Formula & System & Theory & Remark & Result \\
\hline
reaction NiCp(NO)* + O* → Ni(NO)* + cyclo[CH(O)CHCHCHCH]* on Ni(111) & - & r2SCAN+rVV10//rev-vdW-DF2 & the same calculation in rev-vdW-DF2 missed its lab check; the barrier may be too low, as DFT didn't follow the whole path; only an estimate, as no saddle converged & activation energy relative to the separately adsorbed reactants 2.18 eV \\
adsorbed NH$_{3}$ + adsorbed I → adsorbed NH$_{2}$ + adsorbed HI on Si-terminated Mo$_{5}$Si$_{3}$(110) & - & rev-vdW-DF2 & this method missed its lab check & activation energy relative to the separately adsorbed reactants 1.96 eV \\
surface reaction IrF$_{2}$* + H* ⟶ IrF* + HF* on the Ir(100) slab & - & RPBE//rev-vdW-DF2 & - & activation energy relative to the separately adsorbed reactants 0.53 eV \\
reaction Hf(MeCp)2* + H* → Hf(MeCp)* + MeCpH* on Si-terminated HfSi(210) (axes b < c < a) & MeCpH: 1-methylcyclopentadiene & r2SCAN+rVV10//rev-vdW-DF2 & the same calculation in rev-vdW-DF2 missed its lab check; a lower minimum lies just before the saddle; only an estimate, as no saddle converged & activation energy relative to the separately adsorbed reactants 0.71 eV \\
formation of Hhfac* and OOH* from hfac* and H$_{2}$O$_{2}$* on Cu(111) & Hhfac: hexafluoroacetylacetone (enol), hfac: hexafluoroacetylacetonate & rev-vdW-DF2 & this method missed its lab check; a lower minimum lies just before the saddle; the top lies below the separated reactants or products & activation energy relative to the separately adsorbed reactants -0.02 eV \\
*ScCl$_{3}$ + *H → *ScCl$_{2}$ + *HCl on ScSi(010) (Sc/Si-terminated, cell axes c < a < b) & - & RPBE//rev-vdW-DF2 & freeing the products takes more than this barrier; the path's real top is probably higher; only an estimate, as no saddle converged; a reactant or product has no intact minimum & activation energy relative to the separately adsorbed reactants 2.96 eV \\
surface reaction RhCl(CO)$_{2}$* + Si* ⟶ Rh(CO)$_{2}$* + SiCl* on the Rh(100) slab & - & r2SCAN+rVV10//rev-vdW-DF2 & the same calculation in rev-vdW-DF2 missed its lab check; a lower path, on which other bonds change too, may exist & activation energy relative to the separately adsorbed reactants 0.99 eV \\
the reaction Ru(C2H5)Cp(CO)2* + O* → Ru(C2H4)Cp(CO)2* + OH* on Ru(0001) precovered with 7.5 O per nm² & 1.59 nm² cell & rev-vdW-DF2 & this method missed its lab check on clean surfaces' barriers; an adsorbed state may be short-lived & activation energy relative to the separately adsorbed reactants 1.94 eV \\
Si$_{2}$H$_{6}$* + I* → SiH$_{3}$SiH$_{2}$* + HI* on Si-terminated tetragonal MoSi$_{2}$(112) at a precoverage of 5.6 I/nm² & periodic surface cell of 1.24 square nanometres & optB88-vdW//rev-vdW-DF2 & the same calculation in rev-vdW-DF2 missed its lab check on clean surfaces' barriers; the surface itself rearranges; the layer rearranges into a higher form than its reference, and a lower one may exist; the search may have missed a lower arrangement of the layer & activation energy relative to the separately adsorbed reactants 1.52 eV; E$_{a}$,rev (from separately adsorbed products) 0.95 eV; change in transition-state energy from the clean surface, with both energies relative to the gas 1.41 eV \\
surface reaction PtF$_{6}$* + B* ⟶ PtF$_{5}$* + BF* on the Pt(111) slab & - & optB88-vdW//rev-vdW-DF2 & the same calculation in rev-vdW-DF2 missed its lab check & activation energy relative to the separately adsorbed reactants 0.37 eV \\
ZrF$_{4}$* + H* → ZrF$_{3}$* + HF* on Al-terminated D0₂₃-ZrAl$_{3}$(110) & - & rev-vdW-DF2 & this method missed its lab check; a lower minimum lies just before the saddle & activation energy relative to the separately adsorbed reactants 3.11 eV \\
step NH$_{3}$* + I* → NH$_{2}$* + HI* on θ-CuAl$_{2}$(101) terminated by Al/Cu & - & optB88-vdW//rev-vdW-DF2 & the same calculation in rev-vdW-DF2 missed its lab check; only an estimate, as no saddle converged & activation energy relative to the separately adsorbed reactants 1.56 eV \\
the reaction TiCpCl3* + H* → TiCpCl2* + HCl* on Al-terminated γ-TiAl(110) precovered with 6.6 H per nm² & 1.37 nm² cell & RPBE//rev-vdW-DF2 & the layer rearranges into a lower form than its reference; the layer has a lower arrangement that the search missed; the path's real top is probably higher; only an estimate, as no saddle converged & activation energy relative to the separately adsorbed reactants 1.56 eV \\
conversion of adsorbed RuF$_{2}$ and adsorbed hydrogen into adsorbed RuF and adsorbed HF on Al/Ru-terminated RuAl(110) & - & RPBE//rev-vdW-DF2 & the saddle is only one stage's, and another may be higher; DFT didn't follow the whole path & activation energy relative to the separately adsorbed reactants 1.42 eV \\
reaction H2O* + O* → 2 OH* on Ni-terminated δ-Ni2Si(100) (axes b < a < c) precovered with 15.3 Si per nm² & periodic surface cell of 1.05 square nanometres & rev-vdW-DF2 & this method missed its lab check on clean surfaces' barriers; a lower minimum lies just before the saddle; the top lies below the separated reactants or products & activation energy relative to the separately adsorbed reactants -0.21 eV \\
elementary step Al(N(CH$_{3}$)$_{2}$)3(a) + CuCl(a) → Al(N(CH$_{3}$)$_{2}$)3Cl(a) + Cu(a) on Al/Cu-terminated η2-CuAl (001) (axes b < c < a) & - & optB88-vdW//rev-vdW-DF2 & the same calculation in rev-vdW-DF2 missed its lab check & activation energy relative to the separately adsorbed reactants 0.98 eV \\
reaction Hf(N(CH3)2)3Cp(NH)* + H* → Hf(N(CH3)2)2Cp(NH)* + HN(CH3)2* on Hf/N-terminated HfN(100) & - & r2SCAN+rVV10//rev-vdW-DF2 & the same calculation in rev-vdW-DF2 missed its lab check; a much lower path may exist; only an estimate, as no saddle converged & activation energy relative to the separately adsorbed reactants 2.06 eV \\
step (CH$_{3}$)$_{3}$CNH$_{2}$* + O* → CH$_{3}$C(CH$_{2}$)(CH$_{3}$)NH$_{2}$* + OH* on Mo(110) with a preadsorbed O coverage of 10.7 nm⁻² & periodic surface cell of 1.12 square nanometres & rev-vdW-DF2 & this method missed its lab check on clean surfaces' barriers; the layer has a lower arrangement that the search missed; the layer rearranges into a higher form than its reference, and a lower one may exist & activation energy relative to the separately adsorbed reactants 1.55 eV; change in transition-state energy from the clean surface, with both energies relative to the gas 0.48 eV \\
surface reaction WF$_{6}$* + H* ⟶ WF$_{5}$* + HF* on the W(110) slab & - & rev-vdW-DF2 & this method missed its lab check; an adsorbed state has a lower form, perhaps behind a barrier; only an estimate, as no saddle converged; further bonds break past the saddle & activation energy relative to the separately adsorbed reactants 0.77 eV \\